Calculated properties

Formula & Symmetry & Case & Functional & Remark & Formation enthalpy [eV] \\
\hline
ScGa$_{3}$O$_{6}$ & Cm & neutral missing Ga atom (VGa) (site 2 of 3), 30-atom cell, μ$_{i}$ = μ$_{i}$(pure element) & PBEsol & - & 8.86 \\
Si$_{5}$GeN$_{8}$ & Pm & neutral Ge self-interstitial (Ge$_\text{i}$), 28-atom cell, μ$_{i}$ = μ$_{i}$(pure element) & PBEsol & - & 5.22 \\
BaHfCCl & R3m & neutral missing Cl atom (VCl), 28-atom cell, μ$_{i}$ = μ$_{i}$(pure element) & PBE & - & 3.82 \\
CrNbS$_{4}$ & P-6m2 & neutral missing S atom (VS) (next to 3 Cr), 24-atom cell, μ$_{i}$ = μ$_{i}$(pure element) & r2SCAN & doubtful: it includes the strain energy of another functional's geometry & -0.51 \\
SnSi$_{3}$Ge$_{4}$ & I2$_{1}$2$_{1}$2$_{1}$ & neutral missing Si atom (VSi) (site 1 of 3), 32-atom cell, μ$_{i}$ = μ$_{i}$(pure element) & r2SCAN & doubtful: it includes the strain energy of another functional's geometry & 2.78 \\
In$_{3}$AsSb$_{2}$ & P3m1 & neutral Sb-on-As antisite defect (SbAs), 24-atom cell, μ$_{i}$ = μ$_{i}$(pure element) & PBEsol & - & 0.14 \\
RbTl2Bi & I4/mmm & neutral Tl vacancy, under -0.8% of biaxial strain in the (001) plane, 32-atom cell, from the pure elements & PET-OMAD-S (machine-learned potential) & - & 0.06 \\
B$_{3}$As$_{2}$Sb & P3m1 & neutral missing As atom (VAs) (site 1 of 2), 24-atom cell, μ$_{i}$ = μ$_{i}$(pure element) & r2SCAN+rVV10 & doubtful: it includes the strain energy of another functional's geometry & 4.65 \\
α′-Ag$_{3}$In & Pm-3m & neutral Ag-on-In antisite defect (AgIn), 32-atom simulation cell, Ag-rich chemical potentials & r2SCAN & doubtful & -0.21 \\
wurtzite GaP & - & neutral H interstitial (H$_\text{i}$), 36-atom simulation cell, Ga-rich chemical potentials & PET-OMat-S (machine-learned potential) & - & 1.21 \\
Sn$_{3}$GeO$_{8}$ & Cmmm & neutral missing O atom (VO) (site 1 of 3), 48-atom cell, μ$_{i}$ = μ$_{i}$(pure element) & PBEsol & - & 3.99 \\
MgTaNbO$_{6}$ & P-42$_{1}$m & neutral Mg-on-Ta antisite defect (MgTa), 36-atom cell, μ$_{i}$ = μ$_{i}$(pure element) & PBE & doubtful: it includes the strain energy of another functional's geometry & 8.13 \\
alpha-NaAlO$_{2}$ & - & neutral Na-on-Al antisite defect (NaAl), (0001) biaxial strain ε = +1.2% (indexed on the ordered crystal's axes), 28 atoms per cell, elemental reference states & PBE+D3(BJ) & doubtful: it includes the strain energy of another functional's geometry & 7.83 \\
Nb2WCN2 & P3m1 & neutral C vacancy, 24-atom cell, from the pure elements & PET-OMAD-S (machine-learned potential) & - & 2.35 \\
HfZr$_{3}$CN$_{3}$ & Amm2 & neutral N-on-C antisite defect (NC), 32-atom cell, μ$_{i}$ = μ$_{i}$(pure element) & r2SCAN & - & -1.45 \\
BaYCu$_{2}$O$_{5}$ & P4/mmm & neutral missing Cu atom (VCu), 36-atom cell, μ$_{i}$ = μ$_{i}$(pure element) & SevenNet-0 (machine-learned potential) & - & 1.83 \\